Calculated properties

## m-hafnium dioxide, Co<sub>i</sub> defect, net spin 1 μB at charge 0 and 0 μB at charge -1
HISS results
remark: a lower electronic state was found; the host also self-traps holes; such values missed their lab check
full width at half maximum of the emission band at 0 K for hole capture at charge -1: 0.50 eV

## beta-trisilicon tetranitride, Cr<sub>Si</sub> defect, net spin 2 μB at charge 0 and 3 μB at charge -1
DFT-r2SCAN results
remark: such values missed their lab check
emission FWHM at 0 K for electron capture in charge state 0: 0.58 eV
full width at half maximum of the emission band at 0 K for hole capture at charge -1: 0.58 eV

## diamond cubic Si (Fd-3m), Te on Si's site next to a vacancy of Si, net spin 1 μB at charge +1 and 2 μB at charge 0
DFT-HSE06 results
remark: the spin is unsure; such values missed their lab check
emission FWHM at 0 K for electron capture in charge state +1: 0.13 eV

## diamond-cubic germanium (Fd-3m), O<sub>Ge</sub> defect, net spin 1 μB at charge -1 and 0 μB at charge -2
DFT-r2SCAN results
remark: it has rearranged away from the named sites; such values missed their lab check
full width at half maximum of the emission band at 0 K for hole capture at charge -2: 0.08 eV